Calculated properties

At the CCSD(T)//ωB97X-D3(BJ) level, the protonolysis reaction SiHF(CH3)2(g) + HF(g) → SiHF2CH3(g) + CH4(g) (remark: the same calculation in ωB97M-V missed its lab check on activation energies) shows an enthalpy of activation at 298 K (singlet pathway, from separated reactants) of 134.8 kJ mol⁻¹. At the r²SCAN-D4//ωB97X-D3(BJ) level, the gas-phase reaction MoCl5 + Si(OH)(NH2)3 → Mo(OSi(NH2)3)Cl4 + HCl (second reactant: a molecular model of a silanol on nitride; surface modeled: silicon nitride) (remark: not checked against measurements; another of the model's groups binds in the highest saddle, which may lie too low) shows an enthalpy of activation at 298 K (doublet pathway, from separated reactants) of -40.4 kJ mol⁻¹. According to r²SCAN-D4//ωB97X-D3(BJ), the gas-phase abstraction RhH(CO)4 + CF3 → Rh(CO)4 + CHF3 (remark: the same calculation in ωB97M-V missed its lab check on activation energies) has an enthalpy of activation at 298 K (doublet pathway, from separated reactants) of -8.3 kJ mol⁻¹. According to ωB97M-V//ωB97X-D3(BJ), the homogeneous gas reaction in which SiF4 and SiCl(CH3)3 swap ligands to yield SiClF3 and SiF(CH3)3 (remark: not checked against measurements) has an enthalpy of activation at 298 K (singlet pathway, from separated reactants) of 147.1 kJ mol⁻¹. At the PBE0-D3(BJ)//ωB97X-D3(BJ) level, the gas-phase oxidative addition of H2S to RhCl3 to form RhH(SH)Cl3 (remark: the same calculation in ωB97M-V missed its lab check on activation energies; a ground state's spin is unsure) shows an enthalpy of activation at 298 K (singlet pathway, from separated reactants) of 23.6 kJ mol⁻¹. According to PW6B95-D3(BJ)//ωB97X-D3(BJ), the gas-phase protolysis WCl4I + HI → WCl3I2 + HCl (remark: the same calculation in ωB97M-V missed its lab check on activation energies; strong spin-orbit coupling is left out) has an enthalpy of activation at 298 K (doublet pathway, from separated reactants) of 9.8 kJ mol⁻¹. According to ωB97M-V//ωB97X-D3(BJ), the gas-phase oxidative addition Rh(CH2CHCH2)(CO)2 + HBr → RhH(CH2CHCH2)Br(CO)2 (remark: this method missed its lab check on activation energies) has an enthalpy of activation at 298 K (singlet pathway, from separated reactants) of 42.9 kJ mol⁻¹. According to PBE0-D3(BJ)//ωB97X-D3(BJ), the gas-phase protolysis Rh(MeCp)(chd) + N2H4 → Rh(NH2NH)(chd) + MeCpH (MeCpH: 1-methylcyclopentadiene, chd: 1,3-cyclohexadiene) (remark: the same calculation in ωB97M-V missed its lab check on activation energies; the saddle lies below the separated products) has an enthalpy of activation at 298 K (singlet pathway, from separated reactants) of 136.1 kJ mol⁻¹.